{"compound": "Au4C6Se3S3", "space_group": "P1, No. 1", "method": "PET-OMAD-S (machine-learned potential)", "volume [Å3/atom]": 18.4}
{"compound": "Y3Sc7", "space_group": "C2/m, No. 12", "method": "r²SCAN+rVV10", "volume [Å3/atom]": 27.1}
{"compound": "Sr2PbC3O9", "space_group": "C2", "method": "MACE-MPA-0 (machine-learned potential)", "volume [Å3/atom]": 15.0}
{"compound": "V3W3Mo", "space_group": "P-1, No. 2", "method": "PBEsol", "volume [Å3/atom]": 14.5}